compound & symmetry & system & functional & remark & result \\
\hline
Ba2GeSiN4 & #82 & - & PET-OMAD-S+D3(BJ) (machine-learned potential) & - & G_VRH 54.61 GPa; VRH Young's modulus 143.3 GPa; stiffness matrix element C11 250.8 GPa; stiffness matrix element C12 78.18 GPa; stiffness matrix element C13 101.4 GPa; stiffness matrix element C33 131.6 GPa \\
Ca4PtPd & #12 & - & GGA-PBEsol & - & bulk modulus B0 23 GPa \\
MgYPt2 & #123 & - & r2SCAN meta-GGA & - & atomic volume 18.5 Å³ per atom \\
Ba3MgO4 & R-3c & - & DFT-LDA & - & atomic volume 17.8 Å³ per atom \\
Ba2Mg3CdSb4 & #21 & - & GGA-PBEsol & - & E_f -0.70 eV per atom \\
scandium monoselenide (ScSe) & #186 & - & GGA-PBEsol & doubtful: two programs disagree under PBEsol & ρλ figure of merit for c-axis transport 16.46 10⁻¹⁶ Ω m² \\
CsRbLi4As2 & #25 & - & rSCAN & doubtful & harmonic average of the effective mass of holes over crystal directions 0.448 m_e \\
LiZrIrSn & #216 & - & PET-OMAD-S (machine-learned potential) & - & bulk modulus B0 139 GPa \\
Be2Zn3SSe4 & #160 & - & SevenNet-0 (machine-learned potential) & - & G_VRH 29.85 GPa; VRH Young's modulus 77.88 GPa; stiffness matrix element C11 109.8 GPa; stiffness matrix element C12 45.76 GPa; stiffness matrix element C13 40.37 GPa; stiffness matrix element C33 125.1 GPa \\
MgCd3SeTe2S & #6 & - & BEEF-vdW & - & E_f -0.66 eV per atom \\
LaSc3O6 & R3 & - & GGA-PBEsol & - & softest optical mode frequency at q = 0 (negative if unstable) 115.8 1/cm; orientationally averaged electronic relative permittivity εr,∞ 4.914; static refractive index n(0) averaged over directions 2.217; birefringence (ne − no) -0.081 \\
Mg2PtSn & #123 & - & PET-MAD-S 1.6 (machine-learned potential) & - & E_f -0.54 eV per atom \\
MnFeCo2Ni6 & #6 & - & PBEsol+DMFT & - & largest long-lived d-shell local moment in the paramagnetic state 2.954 μ_B; max. d-shell μ_inst 3.283 μ_B \\
Ca4H5F3 & #215 & - & mBEEF & - & harmonic average of the effective mass of holes over crystal directions 1.777 m_e; mixing energy relative to CaF2 and CaH2 in the Fm-3m structure 5.063 meV atom⁻¹ \\
MnFe2Ni & #139 & +2% (001) biaxial strain & GGA-PBEsol & doubtful & net magnetic moment μ 0.51 μB per atom \\
Y2SH4 & #166 & - & GGA-PBEsol & doubtful & orientationally averaged electronic relative permittivity εr,∞ 8.695; static refractive index n(0) averaged over directions 2.949 \\